formula	space group	system	theory	remark	result
CdCsP₃O₉	Pnma, No. 62	F_O center, Wyckoff 4c, x = 0.36, y = 0.25, z = 0.57, in the chemical potential limit that most favors the defect	r2SCAN with HSE06 band edges	-	formation energy with Fermi level at valence band top (charge +1) -2.53 eV; formation energy with Fermi level at valence band top (charge -1) 5.81 eV
h-yttrium indium oxide	-	Mg_Y center, 2a site, fractional coordinates 0, 0, 0, growth limit where the defect forms most readily	r2SCAN with HSE06 band edges	-	formation energy with Fermi level at valence band top (charge +2) 1.14 eV; formation energy with Fermi level at valence band top (charge +1) 1.91 eV; formation energy with Fermi level at valence band top (charge 0) 2.70 eV; formation energy with Fermi level at valence band top (charge -1) 3.88 eV
SrSnP₂O₈	C2/c, No. 15	(100) surface, terminated by a half-occupied layer of Sr over O, from the bulk band edges	HSE06 hybrid DFT	-	electron affinity -0.07 eV
Y2ZnS4	Pnma	Al on Zn's site	r2SCAN with HSE06 band edges	-	transition level above valence band (+1/0) 3.22 eV; transition level below conduction band (+1/0) 0.16 eV
mercury(II) hydroxide fluoride	P2₁2₁2₁, No. 19	(010) surface, terminated by OF over Hg₂H₂, from the bulk band edges	HSE06 hybrid DFT	-	ionization energy 7.67 eV
molybdenum dinitride	P6₃/mmc, No. 194	(101̄2) surface, terminated by MoN₂ over MoN₂, from the bulk band edges	HSE06 hybrid DFT	-	ionization energy 5.22 eV
Hf2ON2	P1	O vacancy, site 1a at 0.52 0.99 0.7	r2SCAN with HSE06 band edges	further charges may be stable	emission width at 300 K (hole capture at charge +1) 0.52 eV
Ti₂In₃FeO₁₀	P2₁, No. 4	(101) surface, terminated by O over O and TiO₂	r2SCAN+U	-	outer atoms move out from slab middle (O) 0.01 Å